DFT-HSE06 predicts that C4H6Ag2F6O7S2 (#2) has a theoretical electronic band gap of a single layer of 4.80 eV. DFT-HSE06 gives CaEuI4 (#10) a theoretical electronic band gap of a single layer of 3.29 eV. r2SCAN+rVV10 predicts that EuO(NO3) (Aem2) has a theoretical electronic band gap of a single layer of 0.11 eV. r2SCAN+rVV10 gives NiMnTeS (#160) a theoretical electronic band gap of a single layer of 0.00 eV. DFT-HSE06 gives LiTi2I6 (#2) a theoretical electronic band gap of a single layer of 1.26 eV. DFT-HSE06 predicts that NaTiI4 (#10) has a theoretical electronic band gap of a single layer of 2.48 eV. DFT-HSE06 gives PtTiS4 (#10) a theoretical electronic band gap of a single layer of 1.32 eV. DFT-HSE06 predicts that lead iodide (PbI2) (#166) has a theoretical electronic band gap of a single layer of 3.30 eV. DFT-HSE06 predicts that LaAsO3 (#166) has a theoretical electronic band gap of a single layer of 5.48 eV. DFT-HSE06 gives SbTeSe (#12) a theoretical electronic band gap of a single layer of 1.46 eV. DFT-HSE06 gives aluminum monoselenide (AlSe) (#12) a theoretical electronic band gap of a single layer of 2.35 eV. DFT-HSE06 predicts that manganese phosphorus trisulfide (MnPS3) (#12) has a theoretical electronic band gap of a single layer of 3.12 eV. r2SCAN+rVV10 predicts that Pb2Fe(CN)6 (P-3) has a theoretical electronic band gap of a single layer of 3.91 eV and a theoretical single-layer band gap including spin-orbit interaction of 3.44 eV. r2SCAN+rVV10 gives MnHfTe4 (#10) a theoretical electronic band gap of a single layer of 0.00 eV. r2SCAN+rVV10 gives InSnF3 (#8) a theoretical electronic band gap of a single layer of 3.37 eV, a theoretical minimum vertical band gap of the free-standing layer of 3.88 eV and a theoretical single-layer band gap including spin-orbit interaction of 3.35 eV. r2SCAN+rVV10 predicts that ZrTeS4 (#10) has a theoretical electronic band gap of a single layer of 1.44 eV, a theoretical minimum vertical band gap of the free-standing layer of 1.46 eV and a theoretical single-layer band gap including spin-orbit interaction of 1.35 eV. r2SCAN+rVV10 gives BaCaNiZn (#160) a theoretical electronic band gap of a single layer of 0.00 eV. DFT-HSE06 predicts that HgAs2S4 (C2/m) has a theoretical electronic band gap of a single layer of 2.40 eV. DFT-HSE06 gives GdPSeS3 (P21/m) a theoretical electronic band gap of a single layer of 2.96 eV. DFT-HSE06 gives AuAsSe (#14) a theoretical electronic band gap of a single layer of 1.82 eV. DFT-HSE06 gives C6H6CaCl2N2O (#7) a theoretical electronic band gap of a single layer of 4.19 eV. DFT-HSE06 gives C6H8Li2O4 (#2) a theoretical electronic band gap of a single layer of 6.33 eV. DFT-HSE06 gives C7H6NNaO3S2 (#19) a theoretical electronic band gap of a single layer of 3.53 eV. DFT-HSE06 predicts that indium monoselenide (InSe) (#160) has a theoretical electronic band gap of a single layer of 2.44 eV.